We ran DFT-r2SCAN on LaCaSi2 in Cmcm and found that its volume is 24.9 Å³ per atom.

We ran DFT (LDA) on Mg2SrO3 in Immm and found that its formation energy is -3.00 eV per atom.

We ran DFT-r2SCAN on GaCu2Mg in Fm-3m and found that its density is 6.689 g/cm³, its mean distance to the nearest neighbour is 2.612 Å, its lattice constant a is 6.033 Å and its mean distance from the Ga site to its 8 nearest neighbours is 2.612 Å.

We ran r²SCAN+D3(BJ) on Al2IClBr4 in P1 and found that its hole mass (harmonic mean over directions) is 1.250 m_e.